Computed values

HSE06 ΔSCF on r2SCAN geometries gives a Te(Si)-Ga(Si) pair in diamond cubic elemental silicon (charge +1, atom: Te with 3 Si at 2.60 Å and 1 Ga at 2.72 Å, part of the defect) (remark: such values missed their lab check, which had only other elements; one k-point can split like atoms by about 0.3 eV) a core-level Te 3d binding-energy shift (relative to Te on Si's site at charge +2) of -0.60 eV.